Computed values

orthorhombic Zr₆CoZn₅ in Immm, #71 by r2SCAN -> average Zr Bader charge 1.14 e, average Co Bader charge -1.27 e, average Zn Bader charge -1.11 e
triclinic Na₂Cu₃Ge₄O₁₂ in P1̄, #2 by r2SCAN+U -> average Na Bader charge 0.88 e, average Cu Bader charge 1.25 e, average Ge Bader charge 2.48 e, average O Bader charge -1.28 e
tetragonal YSc₂AuN in P4/mmm, #123 by r2SCAN -> average Y Bader charge 1.71 e, average Sc Bader charge 1.56 e, average Au Bader charge -2.80 e, average N Bader charge -2.04 e
Y3Pt9GaB2 in P-3m1 by r2SCAN -> average Y Bader charge 1.88 e, average Pt Bader charge -0.77 e, average Ga Bader charge 0.66 e, average B Bader charge 0.29 e
monoclinic Ba₃GeSe₄ in Pm, #6 by r2SCAN+rVV10 -> average Ba Bader charge 1.43 e, average Ge Bader charge 0.61 e, average Se Bader charge -1.23 e
ScTiAu4 in P4/mmm by r2SCAN -> average Sc Bader charge 1.70 e, average Ti Bader charge 1.57 e, average Au Bader charge -0.82 e
monoclinic In₄CrCl₇ in C2/m, #12 by r2SCAN+U+rVV10 -> average In Bader charge 0.85 e, average Cr Bader charge 1.52 e, average Cl Bader charge -0.70 e
triclinic C₁₂H₁₄N₂O₃S₃ in P1̄, #2 by r2SCAN+rVV10 -> average C Bader charge 0.19 e, average H Bader charge 0.05 e, average O Bader charge -1.32 e, average N Bader charge -1.30 e, average S Bader charge 1.19 e
tetragonal neptunium diarsenide in P4/nmm, #129 by r2SCAN -> average Np Bader charge 1.61 e, average As Bader charge -0.80 e
orthorhombic Na₃AuH₄ in Pmn2₁, #31 by r2SCAN -> average Na Bader charge 0.83 e, average Au Bader charge -0.51 e, average H Bader charge -0.49 e
triclinic Bi₂CuVO₇ in P1̄, #2 by r2SCAN+U -> average Bi Bader charge 2.05 e, average Cu Bader charge 1.30 e, average V Bader charge 2.24 e, average O Bader charge -1.09 e
hexagonal Hf₉Re₄Si in P6₃/mmc, #194 by r2SCAN -> average Hf Bader charge 1.03 e, average Re Bader charge -1.76 e, average Si Bader charge -2.27 e
monoclinic Ac₂CrO₆ in C2/c, #15 by r2SCAN -> average Cr Bader charge 2.18 e, average Ac Bader charge 2.31 e, average O Bader charge -1.13 e
RbKGeSe2S in C2/m by r2SCAN+rVV10 -> average Rb Bader charge 0.82 e, average K Bader charge 0.82 e, average Ge Bader charge 1.20 e, average Se Bader charge -0.95 e, average S Bader charge -0.94 e
orthorhombic BaSrYBiO₆ in P222, #16 by r2SCAN -> average Ba Bader charge 1.58 e, average Sr Bader charge 1.65 e, average Y Bader charge 2.21 e, average Bi Bader charge 2.61 e, average O Bader charge -1.34 e
monoclinic aluminum selenide in Cc, #9 by r2SCAN+rVV10 -> average Al Bader charge 2.21 e, average Se Bader charge -1.48 e
trigonal Sr₄Ru₂O₉ in P321, #150 by r2SCAN -> average Sr Bader charge 1.63 e, average Ru Bader charge 2.01 e, average O Bader charge -1.17 e
AuSbTe in C2/c by r2SCAN+rVV10 -> average Au Bader charge -0.43 e, average Sb Bader charge 0.52 e, average Te Bader charge -0.08 e
tetragonal Sr₃FeSbO₇ in I4mm, #107 by r2SCAN+U -> average Sr Bader charge 1.61 e, average Fe Bader charge 1.85 e, average Sb Bader charge 3.10 e, average O Bader charge -1.40 e
orthorhombic TiMnSi in Pnma, #62 by r2SCAN -> average Ti Bader charge 1.33 e, average Mn Bader charge 0.04 e, average Si Bader charge -1.36 e
orthorhombic Pr₂ZrSe₅ in Pnma, #62 by r2SCAN -> average Pr Bader charge 1.89 e, average Zr Bader charge 2.04 e, average Se Bader charge -1.16 e
monoclinic CsK₂WF₆ in P2₁/c, #14 by r2SCAN+U -> average Cs Bader charge 0.93 e, average K Bader charge 0.90 e, average W Bader charge 2.19 e, average F Bader charge -0.82 e
tetragonal Y₂MgSn₂ in P4/mbm, #127 by r2SCAN -> average Y Bader charge 1.51 e, average Mg Bader charge 1.11 e, average Sn Bader charge -2.06 e
Li2AgOsCl8 in P-1 by r2SCAN+rVV10 -> average Li Bader charge 0.90 e, average Ag Bader charge 0.71 e, average Os Bader charge 1.64 e, average Cl Bader charge -0.52 e